HSE06 gives CaCo3Si4O12 (P1) a max abs(m) in Co atomic spheres of 2.64 Bohr magnetons.
r2SCAN gives intermetallic Co5Ga (C2/m) a μ0M of 1.49 T and a Fermi-level spin polarization of -59 %.